Ru2Al3 (I4/mmm), (110) surface, slab thickness = 4.3 Å | r2SCAN+rVV10 | mean density of states in a window of roughly ±0.2 eV centred on EF: 0.814 states/eV per atom
Ag5Al (Cmmm), (010) surface, slab thickness = 12.1 Å | SOGGA | E_surf: 1.22 J m⁻²
Hf2Zr2O (P4/mmm), Vac(Hf)⁰ defect (14-fold site), supercell of 40 atoms | HSEsol | mean density of states in a window of roughly ±0.4 eV centred on EF: 0.629 states/eV per atom
1T-tantalum(IV) sulfide, Zn(Ta) defect, 5.56% Zn-doped | rVV10 (remark: doubtful: the cells may differ in a second way, such as a distortion that only some of them made, so their differences needn't come from the stated change) | mean density of states in a window of roughly ±0.4 eV centred on EF: 0.441 states/eV per atom